DFT results

We ran PET-OMAD-S (machine-learned potential) on a neutral tin vacancy defect (VSn) (site 1 of 2) in ordered Si$_{0.5}$Sn$_{0.25}$Ge$_{0.25}$ (space group Pmm2) (24-atom supercell, referenced to the pure elements) and found that its defect formation energy is 1.69 eV.
When a neutral oxygen interstitial defect (O$_{i}$) in Al$_{3}$In$_{2}$ScN$_{6}$ (space group P3m1) (36-atom supercell, referenced to the pure elements) is calculated with PBEsol, the defect formation energy is -1.11 eV.
When a neutral gold vacancy defect (VAu) (site 1 of 2) in BiAu$_{2}$SbTe$_{4}$ (space group P1) (32-atom supercell, referenced to the pure elements) is calculated with PET-MAD-S 1.6 (machine-learned potential), the defect formation energy is 0.01 eV.
When a neutral iron vacancy defect (VFe) (next to 4 Fe and 4 Sn) in SnFe$_{3}$ (space group Fm$\bar{3}$m) (in the tin-rich limit, using a cell of 32 atoms) is calculated with PBEsol, the defect formation energy is 0.16 eV.
We ran optB88-vdW on neutral interstitial hafnium (Hf$_{i}$) in ZrSi2-type hafnium digermanide (in the germanium-rich limit, using a cell of 30 atoms) (remark: doubtful: it includes the strain energy of another functional's geometry) and found that its defect formation energy is 6.08 eV.
We ran MACE-MPA-0 (machine-learned potential) on a neutral zinc vacancy defect (VZn) in defect chalcopyrite zinc indium selenide (35-atom supercell at -1% equibiaxial strain parallel to (001), pure elements as reservoirs) and found that its defect formation energy is 2.71 eV.
When a neutral nitrogen interstitial defect (N$_{i}$) in W$_{2}$B (ditungsten boride) (space group I4/mcm) (in the tungsten-rich limit, using a cell of 24 atoms) is calculated with MACE-MPA-0 (machine-learned potential), the defect formation energy is 1.66 eV.
When a neutral germanium vacancy defect (VGe) in GeSi$_{2}$N$_{4}$ (space group P2$_{1}$/m) (28-atom supercell, referenced to the pure elements) is calculated with PBEsol, the defect formation energy is 9.48 eV.
We ran r2SCAN+D3(BJ)-ATM on a neutral sulfur vacancy defect (VS) in CaSO$_{4}$ (calcium sulfate) (space group Pmn2$_{1}$) (24-atom supercell, referenced to the pure elements) (remark: doubtful: it includes the strain energy of another functional's geometry) and found that its defect formation energy is 14.05 eV.
We ran r2SCAN on neutral interstitial sulfur (S$_{i}$) in SnPb$_{2}$S$_{2}$Te (space group P3m1) (24-atom supercell, referenced to the pure elements) (remark: doubtful: it includes the strain energy of another functional's geometry) and found that its defect formation energy is 1.16 eV.
We ran MACE-MPA-0+D3(BJ) (machine-learned potential) on a neutral In vacancy in InGaAl2O6 (space group R3) (40-atom cell, from the pure elements) and found that its defect formation energy is 7.74 eV.
When a neutral magnesium-on-cadmium antisite defect (MgCd) in ordered Mg$_{0.5}$Cd$_{0.5}$Se (space group I$\bar{4}$2d) (32-atom supercell, referenced to the pure elements) is calculated with MS2 (remark: doubtful: it includes the strain energy of another functional's geometry), the defect formation energy is -1.58 eV.
We ran LDA on a neutral tungsten-on-molybdenum antisite defect (WMo) in MoW$_{2}$ (space group P$\bar{3}$m1) (in the molybdenum-rich limit, using a cell of 27 atoms) (remark: doubtful: it includes the strain energy of another functional's geometry) and found that its defect formation energy is -0.01 eV.
We ran LDA on a neutral oxygen vacancy defect (VO) (site 2 of 4) in Pt$_{3}$InAgO$_{8}$ (space group R3m) (26-atom supercell, referenced to the pure elements) (remark: doubtful: it includes the strain energy of another functional's geometry) and found that its defect formation energy is 3.10 eV.
When a neutral yttrium vacancy defect (VY) in Cu$_{3}$YTe$_{3}$ (space group R$\bar{3}$) (28-atom supercell, referenced to the pure elements) is calculated with PBE (remark: doubtful: it includes the strain energy of another functional's geometry), the defect formation energy is 2.97 eV.
When a neutral arsenic vacancy defect (VAs) (site 3 of 6) in ScBAs$_{2}$ (space group Cm) (36-atom supercell, referenced to the pure elements) is calculated with MACE-MPA-0 (machine-learned potential), the defect formation energy is 2.08 eV.
We ran PBEsol+D3(BJ) on a neutral P vacancy (site 2 of 4) in Al7P4As3 (space group R3m) (42-atom cell, from the pure elements) (remark: doubtful: it includes the strain energy of another functional's geometry) and found that its defect formation energy is 4.31 eV.
We ran PET-OMat-S (machine-learned potential) on a neutral Ge vacancy in GePb2 (space group I-4m2) (30-atom cell, Pb-rich) and found that its defect formation energy is 0.70 eV.
When a neutral Re-on-Si antisite (6-fold site) in NbReSi (space group P31m) (27-atom cell, from the pure elements) is calculated with PBE, the defect formation energy is 2.69 eV.
We ran PBE on a neutral niobium-on-titanium antisite defect (NbTi) in TaNb$_{2}$TiC$_{4}$ (space group P2/m) (32-atom supercell, referenced to the pure elements) and found that its defect formation energy is 0.74 eV.
We ran LDA on a neutral phosphorus vacancy defect (VP) in ordered AlP$_{0.25}$As$_{0.75}$ (space group Pmm2) (32-atom supercell, referenced to the pure elements) (remark: doubtful: it includes the strain energy of another functional's geometry) and found that its defect formation energy is 4.41 eV.
When a neutral gallium vacancy defect (VGa) in MAX-phase GaTi$_{2}$C (32-atom supercell, referenced to the pure elements) is calculated with PBEsol, the defect formation energy is 2.90 eV.
We ran PET-MAD-S 1.6 (machine-learned potential) on a neutral Nb-on-Ti antisite in TiNbAl6 (space group Cmmm) (48-atom cell, from the pure elements) and found that its defect formation energy is -0.16 eV.
When a neutral gallium vacancy defect (VGa) (site 2 of 2) in ordered In$_{0.25}$Ga$_{0.75}$As (space group Amm2) (32-atom supercell, referenced to the pure elements) is calculated with PBEsol, the defect formation energy is 3.20 eV.